Calculated properties

amorphous SiO2 with 4.1 OH per nm², etch step (*O)2Si(OH)2 + H2O(g) + NH3(g) → (*O)Si(OH)3 + *OH + NH3(g) (H2O breaking the Si-O back bond, with NH3 as the proton's relay; once the site has reacted with 1 H2O), at the Si that starts bonded to O at 1.61, O at 1.63, O at 1.63 and O at 1.63 Å, whose 1.63 Å bond breaks, 1.45 nm² cell; HSE06-D3(BJ)//r2SCAN+rVV10 (remark: not checked against measurements; one patch of a glass that a learned potential made; one site of one small amorphous model; the surface is metastable, as it has a lower form); total binding energy of the two coadsorbed reactants relative to the free molecules and surface (negative if bound): -1.59 eV; ΔE (separated reactants → separated products): -0.16 eV; ΔE_rxn (separated reactants → separated products, best site found): -0.33 eV; energy of reaction from infinitely separated reactants to surface-bound products prior to desorption: -0.71 eV; E_des of the gaseous product: 0.55 eV
dimerized Ge(100)-(2×1) with one terminal Ge-H bond per dimer atom, etch step (*Ge)2(*GeH)GeF + HF(g) + NH3(g) → (*Ge)(*GeH)GeF2 + *GeH + NH3(g) (HF breaking the Ge-Ge back bond, with NH3 as the proton's relay), 1.28 nm² surface cell; r2SCAN+rVV10 (remark: not checked against measurements); total binding energy of the two coadsorbed reactants relative to the free molecules and surface (negative if bound): -1.27 eV; ΔE (separated reactants → separated products): -0.01 eV; energy of reaction from infinitely separated reactants to surface-bound products prior to desorption: -0.36 eV; E_des of the gaseous product: 0.35 eV
hydrogen-terminated 4H-SiC(0001) with one Si-H bond per top-layer Si atom, etch step (*C)3SiF + HF(g) + H2O(g) → (*C)2SiF2 + *CH + H2O(g) (HF breaking the Si-C back bond, with H2O as the proton's relay), 0.98 nm² surface cell; rev-vdW-DF2//r2SCAN+rVV10 (remark: not checked against measurements; on the hexagonally stacked one of this polytype's two terraces); total binding energy of the two coadsorbed reactants relative to the free molecules and surface (negative if bound): -0.72 eV; ΔE (separated reactants → separated products): 0.89 eV; energy of reaction from infinitely separated reactants to surface-bound products prior to desorption: 0.72 eV; E_des of the gaseous product: 0.16 eV
β-phase Si3N4 (0001) surface functionalized with chlorine at 6.0 atoms/nm² and NH at 6.0 groups/nm², etch step (*N)2(*NH)SiCl + HF(g) + HF(g) → (*N)2(*NH)SiF + HCl(g) + HF(g) (HF replacing Cl, with a second HF as the proton's relay), 1.50 nm² surface cell; rev-vdW-DF2//r2SCAN+rVV10 (remark: not checked against measurements); total binding energy of the two coadsorbed reactants relative to the free molecules and surface (negative if bound): -0.52 eV; ΔE (separated reactants → separated products): -0.54 eV; energy of reaction from infinitely separated reactants to surface-bound products prior to desorption: -0.98 eV; energy required to desorb both gaseous products: 0.45 eV
fluorinated α-Al2O3(0001), with 15.3 bridging F per nm², etch step *AlF3 + *O + HF(g) + HF(g) → *AlF3-F + *O-H + HF(g) (HF splitting its H-F bond over AlF3 and O, with a second HF as the proton's relay), 1.37 nm² surface cell; rev-vdW-DF2//r2SCAN+rVV10 (remark: not checked against measurements); total binding energy of the two co-adsorbed molecules before reaction (negative if bound): -0.47 eV
Si0.5Ge0.5(100)-(2×1), with one H on each dimer atom, etch step (*Si)2(*SiH)Ge(OH) + H2O(g) + H2O(g) → (*Si)(*SiH)Ge(OH)2 + *SiH + H2O(g) (H2O breaking the Ge-Si back bond, with a second H2O as the proton's relay), at the Ge that starts bonded to O at 1.81, Si at 2.40, Si at 2.41 and Si at 2.46 Å, whose 2.41 Å bond breaks, 1.22 nm² cell; HSE06-D3(BJ)//r2SCAN+rVV10 with a ωB97M-V cluster correction (remark: not checked against measurements; one random arrangement of the alloy); total binding energy of the two coadsorbed reactants relative to the free molecules and surface (negative if bound): -0.92 eV; ΔE (separated reactants → separated products): 0.31 eV; energy of reaction from infinitely separated reactants to surface-bound products prior to desorption: -0.17 eV; E_des of the gaseous product: 0.48 eV
H-covered Si(110) with one adatom bound to each topmost Si, etch step (*Si)(*SiH)2Si(OH) + H2O(g) + H2O(g) → (*Si)(*SiH)Si(OH)2 + *SiH2 + H2O(g) (H2O breaking the Si-Si chain bond, with a second H2O as the proton's relay), 1.25 nm² surface cell; HSE06-D3(BJ)//r2SCAN+rVV10 with a CCSD(T) cluster correction (remark: not checked against measurements); total binding energy of the two coadsorbed reactants relative to the free molecules and surface (negative if bound): -0.72 eV; ΔE (separated reactants → separated products): 0.14 eV; energy of reaction from infinitely separated reactants to surface-bound products prior to desorption: -0.03 eV; E_des of the gaseous product: 0.17 eV
chlorinated monoclinic HfO2(-111) bearing 2.3 terminal Cl nm⁻² and 6.9 bridging Cl nm⁻², etch step *HfCl2 + *O + HF(g) + HF(g) → *HfCl2-F + *O-H + HF(g) (HF splitting its H-F bond over HfCl2 and O, with a second HF as the proton's relay), at a site where one Hf atom starts bonded to O at 1.98, O at 2.03, O at 2.06, O at 2.17, O at 2.31, Cl at 2.42, Cl at 2.73 Å, 1.31 nm² cell; ωB97M-V//r2SCAN+rVV10 (remark: not checked against measurements; includes the strain of a crowded layer); total binding energy of the two co-adsorbed molecules before reaction (negative if bound): -0.69 eV; ΔE_rxn (separated reactants → separated products): 0.63 eV; overall reaction energy at the most favorable site found, separated reactants to separated products: -1.26 eV; energy change from the separated reactants to the products as adsorbed, desorption not included: 0.05 eV
fluorinated monoclinic ZrO2(-111), with 18.0 F per nm², etch step *ZrF5 + *O + HF(g) + HF(g) → *ZrF5-F + *O-H + HF(g) (HF splitting its H-F bond over ZrF5 and O, with a second HF as the proton's relay), 1.33 nm² surface cell; HSE06-D3(BJ)//r2SCAN+rVV10 (remark: not checked against measurements; the surface is metastable, as it has a lower form); total binding energy of the two coadsorbed reactants relative to the free molecules and surface (negative if bound): -1.35 eV
hydroxylated anatase-phase TiO2(001) at a terminal OH density of 4.7 nm⁻², etch step *Ti + *OH + HF(g) + H2O(g) → *Ti-F + H2O(g) + H2O(g) (HF turning OH into H2O, with H2O as the proton's relay), 1.28 nm² surface cell; HSE06-D3(BJ)//r2SCAN+rVV10 (remark: not checked against measurements); total binding energy of the two co-adsorbed molecules before reaction (negative if bound): -1.46 eV
AlN(10-10), outermost Al atoms each bonded to one NH2, outermost N atoms each bonded to one H, reaction N-AlMe2* + NH3 + NH3 → N-AlMe(NH2)* + CH4 + NH3 (co-reactant's ligand exchange; following N-H* + AlMe3 → N-AlMe2* + CH4; the grafted Al is bonded to one N and one NH2 of the surface), 0.93 nm² surface cell; rev-vdW-DF2//r2SCAN+rVV10 (remark: not checked against measurements); adsorption energy of both molecules together, before reaction, negative if bound: -0.71 eV; ΔE_rxn from the separated reactants to the separated products: -0.66 eV; reaction energy from separated reactants to separated products, best site found: -1.11 eV; E_rxn with the gaseous product still adsorbed, relative to the separated reactants: -1.29 eV; energy required to desorb both gaseous products: 0.64 eV